Within DFT-PBEsol, a neutral missing Ir atom in Ge2Ir (C2/m) (36-atom supercell, Ge-rich conditions) is found to have an E_form of 0.93 eV.

Within MACE-MPA-0 (machine-learned potential), a neutral I-on-Te antisite in CoITe (Pmmn) (pure-element reservoirs, 24-atom supercell) (remark: doubtful: it includes the strain energy of another functional's geometry) is found to have an E_form of 0.67 eV.

Within DFT-HSE06, a neutral Pd vacancy (site 2 of 2) in Pd2F5 (P-1) (28-atom cell, F-rich) (remark: doubtful: it includes the strain energy of another functional's geometry) is found to have an E_form of -3.43 eV.

Within rVV10, a neutral missing Te atom (site 1 of 6) in HfTe6TiZr (P3m1) (pure-element reservoirs, 36-atom supercell) is found to have an E_form of 2.89 eV.

A neutral missing Pd atom (next to 5 Pd, 8 Zn and 1 Zr) in Pd4Zn5Zr (P4/mmm) (pure-element reservoirs, 40-atom supercell) was studied in TM (remark: doubtful: it includes the strain energy of another functional's geometry), where its E_form equals 1.91 eV.

A neutral missing O atom (next to 1 Co, 1 Fe and 2 Ni) in CoFeNiO4 (Imma) (pure-element reservoirs, 28-atom supercell) was studied in DFT-r2SCAN (remark: doubtful: the cells may be in different spin or electronic states, so their differences needn't come from the stated change), where its E_form equals 5.06 eV.

A neutral Ni vacancy (8-fold site) in Ni2Zn3Sn2 (P63/mmc) (42-atom cell, from the pure elements) was studied in DFT-HSE06 (remark: doubtful: it includes the strain energy of another functional's geometry), where its E_form equals 1.58 eV.

A neutral missing Ge atom (site 2 of 2) in Ge2O8TaY (I-4m2) (pure-element reservoirs, 36-atom supercell) was studied in DFT-PBEsol, where its E_form equals 10.78 eV.